| Formula | Symmetry | Case | Theory | Remark | Formation enthalpy [eV] |
|---|---|---|---|---|---|
| orthorhombic InGaAsP | No. 25 | neutral Ga vacancy defect (Vac_Ga) (site 2 of 3), pure-element reservoirs, 24-atom supercell | optB86b-vdW | doubtful: it includes the strain energy of another functional's geometry | 3.5 |
| hexagonal HfMoN₂ | No. 187 | neutral Mo vacancy defect (Vac_Mo), pure-element reservoirs, 32-atom supercell | DFT (r2SCAN) | - | -0.3 |
| monoclinic SiGe₇ | No. 8 | neutral Ge vacancy defect (Vac_Ge) (site 6 of 7), Ge-rich case, periodic cell with 32 atoms | PET-OMAD-S (machine-learned potential) | - | 2.3 |
| monoclinic Mo₃ReS₆Se₂ | No. 8 | neutral interstitial Mo (Moᵢ), pure-element reservoirs, 24-atom supercell | r2SCAN+D3(BJ) | doubtful: the cells may differ in a second way, such as a distortion that only some of them made, so their differences needn't come from the stated change | 1.3 |
| NbMoN2 | P63/mmc | neutral H interstitial, 32-atom cell, from the pure elements | PW91 | doubtful: it includes the strain energy of another functional's geometry | 1.7 |
| monoclinic ZnCd₂Hg₃S₃Te₃ | No. 8 | neutral Ar at an interstitial site (Arᵢ), pure-element reservoirs, 36-atom supercell | DFT (r2SCAN) | - | 1.5 |
| monoclinic YLuF₆ | No. 10 | neutral F vacancy defect (Vac_F) (next to 3 F, 2 Lu and 1 Y), pure-element reservoirs, 32-atom supercell | DFT-PBEsol | - | 6.4 |
| zinc-blende SiSn | - | neutral interstitial Sn (Snᵢ), Sn-rich case, periodic cell with 32 atoms | DFT (r2SCAN) | - | 3.7 |
| orthorhombic ZrSiS | No. 67 | neutral Si antisite on the S site (Si_S), 24-atom supercell at +1.6% equibiaxial strain parallel to (110), pure elements as reservoirs | DFT (LDA) | doubtful: it includes the strain energy of another functional's geometry | 3.2 |
| matlockite-type BaFBr | - | neutral interstitial Br (Brᵢ), pure-element reservoirs, 24-atom supercell | DFT-PBE | doubtful: it includes the strain energy of another functional's geometry | 3.3 |
| rhombohedral CuAlTe₂ | No. 160 | neutral interstitial Cu (Cuᵢ), pure-element reservoirs, 28-atom supercell | DFT (LDA) | doubtful: it includes the strain energy of another functional's geometry | 1.0 |
| trigonal Au₂Cu | No. 164 | neutral Au vacancy defect (Vac_Au), Au-rich case, periodic cell with 27 atoms | PET-OMAD-S (machine-learned potential) | - | 0.8 |
| cubic Ta₄GeC₃ | No. 215 | neutral Ge vacancy defect (Vac_Ge), pure-element reservoirs, 64-atom supercell | DFT (LDA) | - | 1.8 |
| trigonal MoTiSe₂Te₂ | No. 156 | neutral Te antisite on the Se site (Te_Se) (next to 3 Mo), pure-element reservoirs, 24-atom supercell | r2SCAN+D3(BJ) | - | 0.5 |
| hcp Cu | P63/mmc | neutral Cu interstitial, 36-atom cell, from the pure elements | DFT-PBEsol | doubtful | 4.2 |
| CaMg2 | P63/mmc | neutral Ca-on-Mg antisite (12-fold site), 36-atom cell, Mg-rich | PET-OMAD-S (machine-learned potential) | - | 0.8 |
| monoclinic Sn₂PtS₃Se₃ | No. 8 | neutral Se antisite on the S site (Se_S) (site 2 of 3), pure-element reservoirs, 36-atom supercell | rVV10 | doubtful: it relaxed to a cell whose proportions differ from the given one's by over 8% | 0.3 |
| Sc₂SeTe₂ | - | neutral Te antisite on the Se site (Te_Se) in a sheet, pure-element reservoirs, 35-atom supercell | DFT-PBE | doubtful | 0.9 |
| trigonal InGa₃Se₄ | No. 156 | neutral Ga vacancy defect (Vac_Ga) (site 2 of 3), pure-element reservoirs, 32-atom supercell | PBE+D3 | doubtful: it includes the strain energy of another functional's geometry | 2.3 |
| Zr₂AlN MAX phase | - | neutral Zr vacancy defect (Vac_Zr), pure-element reservoirs, 32-atom supercell | MACE-MPA-0 (machine-learned potential) | - | 3.1 |
| monoclinic W₃MoSi₈ | No. 10 | neutral W vacancy defect (Vac_W) (site 2 of 2), pure-element reservoirs, 24-atom supercell | DFT-PBEsol | - | 3.3 |
| trigonal Hf₂TiNb₃N₆ | No. 156 | neutral N vacancy defect (Vac_N) (site 5 of 6), pure-element reservoirs, 48-atom supercell | DFT (r2SCAN) | doubtful | 3.4 |
| hexagonal LiMgPt₄ | No. 174 | neutral Mg antisite on the Pt site (Mg_Pt) (next to 2 Li, 2 Mg and 8 Pt), pure-element reservoirs, 36-atom supercell | DFT-PBEsol | - | -0.6 |
| In3Al2P5 | Imm2 | neutral Al vacancy, 30-atom cell, from the pure elements | DFT-PBE | - | 4.8 |
| BaPbSSe | R3m | neutral Pb interstitial, 28-atom cell, from the pure elements | DFT-PBE | - | 2.3 |
| monoclinic In₇AlN₈ | No. 8 | neutral interstitial In (Inᵢ), pure-element reservoirs, 32-atom supercell | PBEsol+D3(BJ) | doubtful: it includes the strain energy of another functional's geometry | 6.0 |
| rhombohedral TaNbC₂ | No. 166 | neutral C vacancy defect (Vac_C) (next to 3 Nb and 3 Ta), pure-element reservoirs, 32-atom supercell | MACE-MPA-0 (machine-learned potential) | - | 0.2 |
| trigonal WMoS₂Se₂ | No. 156 | neutral S antisite on the Mo site (S_Mo), pure-element reservoirs, 24-atom supercell | PBE+D3(BJ) | - | 5.7 |
| CdZn5O6 | Pmm2 | neutral Zn vacancy (site 2 of 3), 24-atom cell, from the pure elements | DFT-PBE | - | 5.3 |
| orthorhombic HfGeO₄ | No. 65 | neutral Ge vacancy defect (Vac_Ge), pure-element reservoirs, 48-atom supercell | DFT-PBE | - | 10.2 |
| spinel CdIn₂O₄ | No. 227 | neutral H at an interstitial site (Hᵢ), pure-element reservoirs, 28-atom supercell | PBE+D3(BJ) | doubtful: it includes the strain energy of another functional's geometry | 0.4 |
| rhombohedral Li₂NbSbO₆ | No. 146 | neutral interstitial Li (Liᵢ), pure-element reservoirs, 40-atom supercell | DFT-PBE | - | -1.0 |